DFT results

* bixbyite In2O3, sodium dopant on an indium site, charge -1, spin 1/2, on the In site with 6 O at a mean 2.18 Å, about C1 symmetry, nucleus: In with 6 O at 2.08 to 2.40 Å, 2.4 Å from the atom with the most spin: r2SCAN on HSE06 geometries (remark: this charge is never the stable one; the isotropic part lacks core polarization) isotropic ¹¹⁵In hyperfine coupling a -225 MHz, axial ¹¹⁵In hyperfine coupling b (A∥ = a + 2b) 2.44 MHz